Computed values

HISS run on Br2CoO3Sb2 (P-1), 2D form, 2 layers thick (remark: not the ground state) finished: total magnetic moment per atom = 0.4 μB/atom
DFT-HSE06 run on MoVSe2Te2 (Pm) finished: total magnetic moment per atom = 0.2 μB/atom
DFT (LDA) run on AsMnS4 (C2/m) finished: total magnetic moment per atom = 0.3 μB/atom
HSEsol run on MoS8SnVW (Cm) finished: total magnetic moment per atom = 0.1 μB/atom
PBEsol+SOC run on NaCl-type STm, (001) surface, d_slab = 5.5 Å finished: total magnetic moment per atom = 0.5 μB/atom
HISS run on Al2FeLiO6 (C2/m), (010) surface, d_slab = 8.4 Å (remark: not the ground state) finished: total magnetic moment per atom = 0.3 μB/atom
DFT-PBEsol run on LaRuZn, slab cut parallel to the (10-10) plane, ≈12-Å-thick layer with the outermost La substituted by Nd, indices in the ordered crystal's lattice basis finished: total magnetic moment per atom = 0.3 μB/atom
DFT-r2SCAN run on KO6Ru2Sc (Imm2), (100) surface, d_slab = 11.3 Å finished: total magnetic moment per atom = 0.4 μB/atom
v2-sregTM run on BCePt3 (Pm-3m) finished: total magnetic moment per atom = 0.1 μB/atom
DFT-HSE06 run on CaCo4In6 (I-42m), (001) surface, 9.5 Å film finished: total magnetic moment per atom = 0.6 μB/atom
DFT (LDA) run on AgAl2Mn (P4/mmm), (110) surface, d_slab = 3.9 Å finished: total magnetic moment per atom = 0.8 μB/atom
DFT-PBEsol run on CuF6Zr (C2/m), (001) surface, d_slab = 12.4 Å finished: total magnetic moment per atom = 0.1 μB/atom
optB86b-vdW+SOC run on NbRh, slab cut parallel to the (001) plane, t ≈ 11 Å, outermost Nb atoms replaced with V finished: total magnetic moment per atom = 0.3 μB/atom
DFT-r2SCAN run on Cr2Fe6Mn3Mo (Immm) (remark: doubtful) finished: total magnetic moment per atom = 1.4 μB/atom
DFT-r2SCAN run on L12 Co3Ti, (311) surface, d_slab = 4.3 Å (remark: doubtful) finished: total magnetic moment per atom = 0.8 μB/atom
DFT-PBEsol run on Al4Fe3Mn2, slab cut parallel to the (10-10) plane, thickness ≈ 14 Å, indices referred to the ordered cell finished: total magnetic moment per atom = 0.9 μB/atom
DFT-r2SCAN run on O3RuV (P-1), (010) surface, d_slab = 12.7 Å (remark: doubtful) finished: total magnetic moment per atom = 0.2 μB/atom
BLYP run on K3CrH6 (Fm-3m), (110) surface, 5.9 Å film finished: total magnetic moment per atom = 0.3 μB/atom
DFT-r2SCAN run on CuFePd4Pt3 (Fmm2) finished: total magnetic moment per atom = 0.6 μB/atom
DFT-PBEsol run on HfO4V (C2/m), (100) surface, d_slab = 6.0 Å finished: total magnetic moment per atom = 0.2 μB/atom
SOGGA run on FeGe3Mn2 (Cmmm) finished: total magnetic moment per atom = 0.9 μB/atom
DFT-r2SCAN run on Co3Ni2Pt (P3m1), (11-20) surface, d_slab = 5.1 Å finished: total magnetic moment per atom = 1.3 μB/atom
DFT-HSE06 run on CoCu16Ru (C2/m) finished: total magnetic moment per atom = 0.2 μB/atom
DFT-r2SCAN run on CoIr4 (R-3m), (0001) surface, d_slab = 10.8 Å finished: total magnetic moment per atom = 0.4 μB/atom